Calculated properties

We ran DFT-r2SCAN on HfNbVTiO8 (Pmmm) and found that its magnetic moment is 0.15 μB per atom.
When the (100) surface of manganese phosphide (MnP) (Pnma) (d_slab = 7.7 Å) is calculated with DFT-PBEsol, the magnetic moment is 0.83 μB per atom.
When the (111) surface of Co (Fm-3m) (10.0 Å film) is calculated with DFT-PBE, the magnetic moment is 1.64 μB per atom.
We ran DFT-r2SCAN on Ba4Ru2TaNbO12 (I4/mmm) and found that its magnetic moment is 0.12 μB per atom.
When the (100) surface of yttrium titanium silicide (YTiSi) (P4/nmm) (d_slab = 10.1 Å) is calculated with DFT-PBE (remark: doubtful), the magnetic moment is 0.15 μB per atom.
We ran DFT-PBEsol on manganese ruthenium germanide (Mn2RuGe) (F-43m) (remark: doubtful) and found that its magnetic moment is 0.50 μB per atom.
When niobium titanium vanadium oxide (Nb2TiVO8) (Cm) is calculated with rev-vdW-DF2, the magnetic moment is 0.19 μB per atom.
We ran DFT-r2SCAN on titanium iron boride (TiFeB2) (Pmn2_1) (remark: not the ground state) and found that its magnetic moment is 0.47 μB per atom.
When hcp Ni (P6_3/mmc) is calculated with DFT-PBE, the magnetic moment is 0.62 μB per atom. When Ni (Fm-3m) is measured, the saturation moment per atom is 0.606 μB (at absolute zero).
We ran PBEsol+U on sodium manganese fluoride (NaMnF4) (P2_1/c) and found that its magnetic moment is 0.67 μB per atom.
When the (001) surface of potassium iron selenide (KFeSe2) (C2/c) (d_slab = 10.4 Å) is calculated with DFT (LDA) (remark: not the ground state), the magnetic moment is 0.64 μB per atom.
When a (100) film of WRuO4 (about 10 Å thick ({110} on the underlying tetragonal axes), with S for the outermost O) is calculated with DFT-PBE, the magnetic moment is 0.12 μB per atom.